When the W monomer on Ta(110) with a quarter of the first-layer atoms replaced by Pb is calculated with r²SCAN+rVV10 (remark: the adatom is metastable, as it's lower once it enters or rearranges the surface; the added element's arrangement is assumed), the adatom–Ta bond length (shortest) at the most stable site is 2.51 Å, the zad − z_top(clean) at the lowest-energy site is 1.13 Å, the net atomic charge from Bader analysis at the most stable site is -0.51 e and the absolute Hirshfeld spin moment of the adatom at its most stable site is 0.00 μ_B.